First-principles data

ScZrRuIn in P4mm
functional: PET-MAD-S 1.6 (machine-learned potential)
volume: 19.9 Å³/atom

TlSe-type TlInS2 in I4/mcm
functional: DFT (r2SCAN)
shear modulus (Hill average): 14.33 GPa
Young's modulus (Hill average): 37.33 GPa
elastic constant C11: 50.10 GPa
elastic constant C12: 16.25 GPa
elastic constant C13: 15.57 GPa

Cu8V in I4/mmm, +3% uniaxial strain parallel to [001]
functional: PBEsol+DMFT
remark: not the ground state
calculated band gap: 0.00 eV

CsTlCd2Sb2 in P-3m1, on the lattice of CsTlZn2Sb2
functional: DFT (PBEsol)
density of states within about 0.2 eV of the Fermi level: 0.096 states/eV per atom

LuSc5Se4P4 in P-1
functional: MACE-MPA-0 (machine-learned potential)
formation energy: -1.41 eV/atom

Ca3Fe2O5Br2 in I4/mmm
functional: MACE-MPA-0 (machine-learned potential)
elastic constant C44: 20.14 GPa
Poisson's ratio (Hill average): 0.224
longitudinal speed of sound in a polycrystal: 4.695 km/s
transverse speed of sound in a polycrystal: 2.800 km/s
elastic Debye temperature: 362.5 K

ordered RhAl0.5In0.5 in P-3m1
functional: PBEsol+DMFT
largest lasting moment of a d shell in the paramagnet: 0.105 μB
largest instantaneous moment of a d shell: 1.135 μB
mass enhancement of the quasiparticles: 1.110

LiIn2S3I in Cm
functional: hybrid DFT (HSE06)
mean distance from the S site to its first shell of neighbours: 2.478 Å